[r²SCAN] Fe6IrGe (No. 123): L* (CIELAB colour) = 81, a* value = 2, yellowness (b*) = 4, C* (CIELAB color) = 4
[r2SCAN+rVV10] Rb3Ag2MgBr9 (No. 164): L* (CIELAB colour) = 29, a* value = 14, yellowness (b*) = 21, C* (CIELAB color) = 25
[r²SCAN] CsCl-type LaTl (No. 221): L* (CIELAB colour) = 83, a* value = -3, yellowness (b*) = 8, C* (CIELAB color) = 9
[r²SCAN] LaNiRhGa2 (P4/nmm): L* (CIELAB colour) = 81, a* value = 0.00, yellowness (b*) = 3, C* (CIELAB color) = 3
[r²SCAN] CaCu4As2 (No. 166): L* (CIELAB colour) = 76, a* value = -2, yellowness (b*) = 6, C* (CIELAB color) = 6
[r²SCAN] holmium monoarsenide (HoAs) (No. 225): L* (CIELAB colour) = 66, a* value = 2, yellowness (b*) = 1, C* (CIELAB color) = 2
[r²SCAN] V4GeSiC2 (P-6m2): L* (CIELAB colour) = 76, a* value = 2, yellowness (b*) = 7, C* (CIELAB color) = 7
[r2SCAN+rVV10] Mg2RhBi5 (No. 63): L* (CIELAB colour) = 82, a* value = 2, yellowness (b*) = 0.00, C* (CIELAB color) = 2